First-principles data

At the PBEsol+SOC level, CGaTi$_3$ (Pm$\bar{3}$m) (biaxially strained by +3% in the (001) plane) shows a near-Fermi-level density of states (DOS, window half-width ≈ 0.2 eV) of 0.723 states/eV per atom.

According to OFR2, TaPt (Pm-3m) has a near-Fermi-level density of states (DOS, window half-width ≈ 0.2 eV) of 1.351 states/eV per atom and a ⟨v$_F$⟩ of 4.503 10⁵ m/s.

According to WC, AlNiPtRu (F$\bar{4}$3m) has a near-Fermi-level density of states (DOS, window half-width ≈ 0.2 eV) of 1.450 states/eV per atom and a ⟨v$_F$⟩ of 1.623 10⁵ m/s.

At the SOGGA level, NbW2Mo4 (C2/m) (at 12 GPa) shows a near-Fermi-level density of states (DOS, window half-width ≈ 0.2 eV) of 0.476 states/eV per atom.

At the PBEsol level, Au$_2$In$_2$Ni (P$\bar{3}$m1) shows a near-Fermi-level density of states (DOS, window half-width ≈ 0.2 eV) of 0.521 states/eV per atom.

At the TM level, Al$_2$CaCd$_2$Mg (P$\bar{3}$m1) (in the CaMgZn$_2$Al$_2$ lattice) shows a near-Fermi-level density of states (DOS, window half-width ≈ 0.2 eV) of 0.346 states/eV per atom.

According to rMS-RPBEl, BaSrZn2Sn2 (P-3m1) has a near-Fermi-level density of states (DOS, window half-width ≈ 0.2 eV) of 0.260 states/eV per atom.

According to LDA, BSiTi$_3$ (Cmcm) (at a pressure of 4 GPa) has a near-Fermi-level density of states (DOS, window half-width ≈ 0.2 eV) of 0.727 states/eV per atom.